Calculated properties

At the DFT (PBEsol) level, the (001) surface of MnCo8 in I4/mmm (5.2 Å film) shows a work function Φ of 4.7 eV.

At the r²SCAN+SOC level, S substituting for Se in Pd5InSe in P4/mmm (1 in 4) (remark: doubtful: it includes the strain energy of another functional's geometry) shows a substitution energy E$_{sub}$ of -0.1 eV.